Compound & Space group & Case & Method & Remark & Result \\
\hline
4H-SiC & P63mc & Mg on Si's site next to a vacancy of Si, in its lowest form at each charge & HSE & the spin is unsure; not checked against measurements & relaxation volume of the defect with charge +1, electron chemical potential at the VBM 9.2 Å³; ΔV_rel (q = +1, E_F = E_C) 9.5 Å³; strain derivative of the defect formation energy, dE_f/dε, for biaxial tension in the (001) plane, q = +1, E_F at the VBM -198 meV/%; rate of change of the formation energy with uniaxial-stress tensile strain along [100], q = +1, Fermi energy at the valence band edge, lowest value over orientations -133 meV/%; maximum strain derivative of the defect formation energy over orientations, uniaxial tension along [100], charge state +1, Fermi level at the VBM 23 meV/% \\
baddeleyite-type HfO2 & - & S-for-O substitution neighboring an O-site vacancy (SO–VO), in its lowest form at each charge & HSE & not checked against measurements & relaxation volume of the defect with charge +1, electron chemical potential at the VBM 2.8 Å³; ΔV_rel (q = +1, E_F = E_C) 2.9 Å³ \\
zircon-type HfSiO4 & - & vanadium interstitial, in the lowest form on its migration path & GGA-PBEsol & not checked against measurements & relaxation volume of the defect with charge +2, electron chemical potential at the VBM 9.2 Å³; ΔV_rel (q = +2, E_F = E_C) 16.5 Å³ \\
corundum (Al2O3) & - & Cl-for-O substitution neighboring a Si-for-Al substitution (ClO–SiAl), in its lowest form at each charge & r²SCAN & the pair may not be bound; not checked against measurements & relaxation volume of the defect with charge +2, electron chemical potential at the VBM 10.7 Å³; ΔV_rel (q = +2, E_F = E_C) 26.6 Å³; strain derivative of the defect formation energy, dE_f/dε, for biaxial tension in the (001) plane, q = +2, E_F at the VBM -92 meV/%; rate of change of the formation energy with uniaxial-stress tensile strain along [100], q = +2, Fermi energy at the valence band edge, lowest value over orientations -41 meV/%; maximum strain derivative of the defect formation energy over orientations, uniaxial tension along [100], charge state +2, Fermi level at the VBM -19 meV/% \\
bixbyite Y2O3 & - & Hf-for-Y substitution neighboring an Y-site vacancy (HfY–VY), in its lowest form at each charge & r²SCAN & not checked against measurements & relaxation volume of the defect with charge -2, electron chemical potential at the VBM 2.0 Å³; ΔV_rel (q = -2, E_F = E_C) -6.7 Å³; minimum dE_f/dε over defect orientations for biaxial tensile strain in the (001) plane, q = -2, E_F at the VBM -50 meV/%; maximum dE_f/dε over defect orientations for biaxial tensile strain in the (001) plane, q = -2, E_F at the VBM 9 meV/%; rate of change of the formation energy with uniaxial-stress tensile strain along [110], q = -2, Fermi energy at the valence band edge, lowest value over orientations -61 meV/%; maximum strain derivative of the defect formation energy over orientations, uniaxial tension along [110], charge state -2, Fermi level at the VBM 50 meV/% \\
wurtzite GaN & - & Be-for-Ga substitution neighboring a Mn-for-Ga substitution (BeGa–MnGa), in its lowest form at each charge & HSE & not checked against measurements & relaxation volume of the defect with charge +1, electron chemical potential at the VBM -7.1 Å³; ΔV_rel (q = +1, E_F = E_C) -1.0 Å³; strain derivative of the defect formation energy, dE_f/dε, for biaxial tension in the (001) plane, q = +1, E_F at the VBM 177 meV/%; rate of change of the formation energy with uniaxial-stress tensile strain along [100], q = +1, Fermi energy at the valence band edge, lowest value over orientations 53 meV/%; maximum strain derivative of the defect formation energy over orientations, uniaxial tension along [100], charge state +1, Fermi level at the VBM 63 meV/% \\